formula & space group & theory & E_form [eV/atom] \\
\hline
CdBeGeSe4 & I-4 & r2SCAN+rVV10 & -0.59 \\
K2CdSnS4 & No. 7 & r2SCAN & -1.02 \\
Li2Ge2Te3 & No. 166 & r2SCAN+rVV10 & -0.45 \\
Rb2CuSb & No. 63 & r2SCAN+rVV10 & -0.38 \\